Calculated properties

## In5Y3O12 (space group Ia-3d, cubic)
r2SCAN results
theoretical density: 6.24 g/cc
decomposition energy ΔEd (compound minus competing phases): 105 meV atom⁻¹
E_coh: 5.43 eV per atom

## cubic TiS2
r2SCAN results
modulus of rigidity: 34 GPa
modulus of elasticity in tension: 85 GPa

## ordered Ga0.5Al0.5Sb (space group I-42d, tetragonal)
GW (G0W0 from HSE06) results
calculated band gap Eg: 1.65 eV

## Sc3Pd4Sn (space group Im-3m)
r2SCAN results
atomic volume: 17.8 Å³/atom